Computed values

orthorhombic barium silicide [Pnma]
functional: DD-RSH-CAM with spin-orbit coupling
offset of the lowest direct gap above the band gap calculated with DD-RSH-CAM: 0.12 eV

PtHfIrO₆ [Pmn2₁]
functional: r2SCAN
remark: the magnetic order is undecided
net spin moment: 0.02 Bohr magnetons per atom

Fe₃Ga₄Al₃ [Im3̄m]
functional: r2SCAN
volume: 15.4 A^3/atom

IrO₃(NO₂)₂ [P4₂/mnm]
functional: r2SCAN+rVV10
remark: the magnetic order is undecided
net spin moment: 0.00 Bohr magnetons per atom

LiMn2RhPt2 [P4/mmm]
functional: r2SCAN
computed band-gap energy: 0.00 eV

VMo₂Cr [P3̄m1]
functional: r2SCAN
E_f: -0.01 eV per atom

TiV₂O₆ [P4₁2₁2]
functional: r2SCAN+U
volume: 11.2 A^3/atom

Lu₃Mn₂Si₃ [Cmcm]
functional: r2SCAN
E_f: -0.72 eV per atom